Compound  Symmetry  System  Functional  Remark  Result
LaZr2N3  I4/mmm, tetragonal  -  DFT (r2SCAN)  -  ρ_0λ along c 14.00 10⁻¹⁶ Ω m²
Ni2Cu2Ge  P-3m1, trigonal  on the lattice of Ni2Zn2Ge  DFT (r2SCAN)  -  ρ_0λ along c 9.042 10⁻¹⁶ Ω m²
Pd2Au2Sn  I4/mmm, tetragonal  on the lattice of Pd2Au2Al  DFT (r2SCAN)  -  ρ_0λ along c 11.83 10⁻¹⁶ Ω m²
CaGa3Al  I4mm  -  DFT (r2SCAN)  -  ρ_0λ along c 58.22 10⁻¹⁶ Ω m²
Y2ZrAg3  P-3m1, trigonal  on the lattice of Y2ZrRh3  DFT (PBEsol)  -  ρ_0λ along c 8.832 10⁻¹⁶ Ω m²
BaAgGaSn2  I-4m2, tetragonal  -  DFT (PBEsol)  -  ρ_0λ along c 42.97 10⁻¹⁶ Ω m²
MgYNi2Ga2  P-3m1  -  DFT (r2SCAN)  -  ρ_0λ along c 15.77 10⁻¹⁶ Ω m²
TiAg5  P-62m, hexagonal  on the lattice of ScAg5  DFT (PBEsol)  -  ρ_0λ along c 11.38 10⁻¹⁶ Ω m²
Zr2C  P-3m1, trigonal  -  DFT (r2SCAN)  -  ρ_0λ along c 36.95 10⁻¹⁶ Ω m²
Sr2Cu3Ge  R-3m, rhombohedral  on the lattice of Sr2Pd3Ge  DFT (r2SCAN)  -  ρ_0λ along c 10.96 10⁻¹⁶ Ω m²
Hf4InAl  P-6m2  on the lattice of Sc4InAl  DFT (PBEsol)  -  ρ_0λ along c 11.72 10⁻¹⁶ Ω m²
AlB2-type ZrB2  P6/mmm, hexagonal  -  GAM  -  ρ_0λ along c 27.45 10⁻¹⁶ Ω m²
Y3AuCu2  P4/mmm, tetragonal  -  DFT (r2SCAN)  -  ρ_0λ along c 15.16 10⁻¹⁶ Ω m²
Mo5W  P4/mmm, tetragonal  on the lattice of Ta5W  DFT (r2SCAN)  -  ρ_0λ along c 8.029 10⁻¹⁶ Ω m²
Ir2PdGe3  P4/mmm, tetragonal  -  DFT (r2SCAN)  -  ρ_0λ along c 9.327 10⁻¹⁶ Ω m²
LaPdZnGe2  I-4m2, tetragonal  -  DFT (r2SCAN)  -  ρ_0λ along c 23.19 10⁻¹⁶ Ω m²
Ti4CuAg  P4/mmm, tetragonal  -  DFT (PBEsol)  -  ρ_0λ along c 19.95 10⁻¹⁶ Ω m²
Zr2Cu2GaAl  P-6m2, hexagonal  -  DFT (r2SCAN)  -  ρ_0λ along c 10.35 10⁻¹⁶ Ω m²
ZrNi4Ag  F-43m, cubic  +2.4% biaxial strain in the (001) plane  DFT (PBEsol)  -  ρ_0λ along c 11.86 10⁻¹⁶ Ω m²; strain-induced change in total energy 13.57 meV atom⁻¹; average in-plane normal stress (+ tensile, − compressive) 6.790 GPa
RuCoNiAl3  P4mm, tetragonal  +2% biaxial strain in the (001) plane  DFT (PBEsol)  doubtful  ρ_0λ along c 27.10 10⁻¹⁶ Ω m²
LaMg2Zn2  I4/mmm, tetragonal  -  DFT (PBEsol)  -  ρ_0λ along c 15.53 10⁻¹⁶ Ω m²
rock-salt TiC  Fm-3m  +1.5% uniaxial strain along [001], other dimensions held  r2SCAN+rVV10  -  ρ_0λ along c 23.35 10⁻¹⁶ Ω m²; strain-induced change in total energy 3.587 meV atom⁻¹; axial stress under uniaxial loading (tensile positive) 7.452 GPa
Hf2CuH2  I4/mmm, tetragonal  on the lattice of Hf2PdH2  DFT (r2SCAN)  -  ρ_0λ along c 12.30 10⁻¹⁶ Ω m²
ZnSc4Zr  P4/mmm  -  DFT (r2SCAN)  -  ρ_0λ along c 18.97 10⁻¹⁶ Ω m²
Ca2RuN2  I4/mmm, tetragonal  -  DFT (PBEsol)  -  ρ_0λ along c 15.52 10⁻¹⁶ Ω m²
VMoN  P4/nmm, tetragonal  -  DFT (r2SCAN)  -  ρ_0λ along c 16.80 10⁻¹⁶ Ω m²
ZrTiSi  P4/nmm, tetragonal  -  DFT (r2SCAN)  -  ρ_0λ along c 23.57 10⁻¹⁶ Ω m²; E − E(P-62m) 26.44 meV atom⁻¹
ZnAu  P-3m1, trigonal  3 + 3 superlattice  DFT (PBEsol)  -  ρ_0λ along c 14.02 10⁻¹⁶ Ω m²
Ta2Mo3  I4/mmm, tetragonal  on the lattice of W2Mo3  DFT (r2SCAN)  -  ρ_0λ along c 8.874 10⁻¹⁶ Ω m²
TaTi2W3  P4/mmm, tetragonal  -  DFT (r2SCAN)  -  ρ_0λ along c 6.244 10⁻¹⁶ Ω m²
Mg3IrAu2  P4/mmm, tetragonal  -  DFT (r2SCAN)  -  ρ_0λ along c 11.17 10⁻¹⁶ Ω m²
Sc3RhGa2  P4/mmm, tetragonal  -  DFT (PBEsol)  -  ρ_0λ along c 21.42 10⁻¹⁶ Ω m²